Computed values

Formula	Symmetry	System	Functional	Remark	Result
Ni2AuSi	#123	-	SevenNet-0 (machine-learned potential)	-	arithmetic mean of the Voigt and Reuss shear moduli 37.32 GPa; Young's modulus E in the Hill approximation 104.7 GPa; elastic constant C11 247.8 GPa; elastic constant C12 130.5 GPa; elastic constant C13 157.9 GPa; elastic constant C33 228.2 GPa
GeCl2	#62	-	r2SCAN+D3(BJ)-ATM	-	calculated energy band gap 1.64 eV
CdPb5S2Se4	P1	on the lattice of CdHg5S2Se4	r2SCAN	without LO-TO splitting	highest optical phonon frequency at Γ 250 1/cm
Pd2Tl3	#164	-	HSE06	-	B0 71 GPa